Simulation summary

CHCCHCHC on the (0001) surface of cobalt | r2SCAN+rVV10//rev-vdW-DF2 (remark: the same calculation in rev-vdW-DF2 missed its lab check) | formation energy w.r.t. CH₄(g) + H₂(g) 6.34 eV
CH₃NH* → CH₃N* + H* on Ru(0001) | rev-vdW-DF2 | length of the breaking N-H bond in the transition state 1.35 Å | ν‡ (magnitude of the imaginary frequency, fixed slab) 1011 cm⁻¹ | net Bader charge of the adsorbate at the transition state -0.43 e | ZPE correction to the forward barrier -0.16 eV
atomic H adsorbed on GaN(10-10), with one F on each top Ga and one H on each top N, coverage 1.01 per nm² | RPBE-D3//r2SCAN+rVV10 (remark: not checked against measurements; a self-trapped state could be lower; the gap nearly closes, so it's sensitive to the cell and method) | ΔE_ads (negative means binding) -0.65 eV | adsorption energy E_ads, with ½ E(H₂) as the adsorbate reference 1.64 eV
single Ir adatom on bare CoSi2(111), ending in a Si-Co-Si trilayer | RPBE (remark: the same calculation in r2SCAN+rVV10 missed its lab check on metal adatoms) | energy change on adsorbing an isolated atom on the surface (negative if bound) -6.939 eV
reaction Ir(CH2CHCHCH2)(Cp)* + O* → Ir(cyclo[CCHCHCHCH])(CH2CHCHCH2)* + OH* on Ir(111) | harmonic transition-state theory on r2SCAN+rVV10//rev-vdW-DF2 (remark: the same calculation in rev-vdW-DF2 missed its lab check on barriers; a lower path, on which other bonds change too, may exist) | common logarithm of the rate constant of the forward reaction in s⁻¹ per site, at 200 °C and unit coverages 4.9 | common logarithm of the rate constant of the forward reaction in s⁻¹ per site, at 300 °C and unit coverages 6.4 | common logarithm of the rate constant of the forward reaction in s⁻¹ per site, at 400 °C and unit coverages 7.5 | log10 kb (s⁻¹ per site, unit coverages) at 300 °C -21.6
O vacancy near the amorphous HfO₂/amorphous InGa₃Zn₂O₈ interface, 0.2 Å into the amorphous HfO2 from interface 1, total charge 0, reaction: the O vacancy + H2 → 2 H on its cations | HISS (remark: one path at one site in one model; may include a change elsewhere in the stack; not checked against measurements) | TS energy referenced to the separated reactants, neutral site and gas-phase H₂ 1.49 eV
M-phase (P21/c) Hf₀.₅Zr₀.₅O₂ (-101) film with 8 layers of metal ions and vacuum on both sides, Hf and Zr on alternating planes, each surface covered with 3 HCl per 35 Å² cell | LDA on r2SCAN+rVV10 geometries (remark: not checked against measurements; sensitive to the arrangement of H) | size of the vacuum-level shift from one face to the other 0.01 eV
amorphous InGaZnO₄ quenched at 3 K/ps, O atom (bonded to 2 In, 1 Ga and 1 Zn; to 2 In and 1 Ga without the defect; 2.52 Å from the defect) at interstitial H (charge -1; as a hydroxyl; nearest metals Zn at 2.5 Å, Ga at 2.7 Å, Ga at 2.8 Å, Zn at 2.8 Å and In at 2.9 Å) | r2SCAN meta-GGA (remark: such values missed their lab check; a learned potential made the glass; metals trap two of the electrons, and in HSE06 such forms are almost never as stable as charge +1) | ¹⁷O quadrupolar coupling constant C_Q 2.57 MHz | quadrupolar asymmetry parameter ηQ 0.61
thermally activated atomic layer deposition of TiAl on (110)-oriented, aluminum-terminated gamma TiAl via a TiCl₄–AlH(CH₃)₂ pulse sequence, doses: 10 Pa for 2 s then 100 Pa for 10 s, with 5 s purges | a mean-field microkinetic model on rev-vdW-DF2 (worse than guessing on published processes) (remark: this model missed its lab check; some by-products' volatility is assumed; saturation is unsure, as dense layers rebuild the surface; the cycles deposit an excess of the co-reactant's metal, with solid C favoured; the amount may depend on the film's assumed reach; the co-reactant alone keeps depositing its own metal) | net growth per cycle of aluminum at a deposition temperature of 400 °C 130 atoms/nm² | net growth per cycle of titanium at a deposition temperature of 400 °C 0.00 atoms/nm²
gas-phase ligand-exchange reaction IrF₆ + Zn(C₂H₅)₂ → Ir(C₂H₅)F₅ + Zn(C₂H₅)F | PBE0-D3(BJ)//ωB97X-D3(BJ) (remark: not checked against measurements; strong spin-orbit coupling is left out) | enthalpy change from reactants to products at 298 K -138.1 kJ/mol
sapphire (aluminum(III) oxide), carbon on the oxygen site (CO), relaxed off-site C, interstitial–vacancy-like configuration, defect charge +4 | r2SCAN meta-GGA | C displacement from the ideal lattice site 1.38 Å
BMe3 adsorbed on bare C54-TiSi2(001), coverage 0.64 per nm², intact | r2SCAN+rVV10 (remark: the thin slab distorts; the surface is metastable, as it has a lower form; a bond of the surface opens) | net Bader charge of the adsorbate -0.54 e | adsorbate-induced work function change -0.13 eV
a Ga dangling bond (backed by three N) near the interface of SiO2 on the polar faces of Al0.25Ga0.75N, 0.6 Å into the Al0.25Ga0.75N from interface 1, the metal face, (0001), of Al0.25Ga0.75N against SiO2, total charge 0, reaction: among the atoms of Ga• + HF, a step that breaks O-H and forms O-H | RPBE (remark: one path at one site in one model; a more direct path may be much lower; more than one step, with one saddle converged; the reactants have a lower arrangement; not checked against measurements) | activation barrier in the forward direction 0.96 eV
β-trisilicon tetranitride, oxygen–oxygen defect pair (Oᵢ–Oᵢ), charge -1, spin 1/2, about C1 symmetry, nucleus: Si with 1 O at 1.59 Å and 3 N at 1.69 to 1.71 Å, 1.71 Å from the atom with the most spin | r2SCAN on HSE06 geometries | site spin magnetisation (Voronoi-cell integration) -0.003 electrons
free pair of neutral rhodium and cesium atoms, lowest potential curve found, separated-atom asymptote set to zero | scalar-relativistic r2SCAN (remark: not checked against measurements) | potential energy of interaction with the atoms 0.8 Å apart 680.0 eV | potential energy of interaction with the atoms 0.9 Å apart 432.3 eV | potential energy of interaction with the atoms 1 Å apart 272.9 eV | potential energy of interaction with the atoms 1.1 Å apart 171.3 eV | potential energy of interaction with the atoms 1.2 Å apart 107.3 eV | potential energy of interaction with the atoms 1.3 Å apart 67.14 eV
bare TiN(100), reaction MoF6 → MoF6* (between the inhibitors) at a full inhibitor layer of butanethiol (bound by BuSH → C4H9S* + ½ H2; 5.6 per nm²), less one molecule per cell,, 1.78 nm² cell, gas at 10 Pa | transition-state theory on r2SCAN+rVV10 (remark: not checked against measurements; from a constrained structure, not a true saddle; the adsorbed precursor is ionized, so this holds only at about one per cell; the inhibitors move aside, over an unknown barrier; the reference layer relaxed to a lower form; the top may be a constrained point on the way into the layer; with estimated vibrations) | log10 of the net turnover frequency in s⁻¹ at 250 °C, neglecting competing reactions 4.2 | log10 of the net turnover frequency in s⁻¹ at 400 °C, neglecting competing reactions 4.1 | log10 of the net turnover frequency in s⁻¹ at 550 °C, neglecting competing reactions 4.1